Simulation summary

rev-vdW-DF2 gives AsB2F14MgSb [R3] an atomic volume of 13.6 Å^3/atom.
Boltzmann equation in r2SCAN, with Ga's mass set to 114.8 gives AgCs2GaIn2Te6 [C2/c] (temperature: 300, mass of: Ga, mass: 114.8) an off-diagonal share of the phonon thermal conductivity at 300 K from r2SCAN Boltzmann transport with one atomic species assigned a different mass of 36.30 %, a 4-phonon to total scattering rate ratio τ_4ph⁻¹/τ_tot⁻¹ for heat-carrying modes with one element's mass rescaled (phonon BTE, r2SCAN, 300 K) of 18.5 %, a phonon MFP at 50% κ_L accumulation at 300 K from the r2SCAN BTE with the atomic mass of one element modified of 20.0 nm, an a-axis lattice thermal conductivity κ_lat at 300 K with mass substitution on one element (r2SCAN, phonon BTE) of 0.42 W/m·K, a κ_l,b (300 K, BTE, r2SCAN, mass substitution on one element) of 0.40 W/m·K and a lattice thermal conductivity along the c axis at 300 K (BTE, r2SCAN, one element's mass modified) of 0.23 W/m·K.